According to r2SCAN+rVV10, a surface Ru atom (bonded to 9 Ru, and to F of the adsorbate; level with the adsorbate-free surface's top heavy atom; one of 4 alike) beside intact adsorbed MoF6 on bare (0001)-oriented ruthenium surface (surface coverage 0.99 nm⁻²) (remark: at best metastable, as a reacted form is lower) has a shortest bond length Ru-Ru of 2.58 Å, a longest bond length Ru-Ru of 2.73 Å and a bond length Ru-F (to the adsorbate) of 2.19 Å.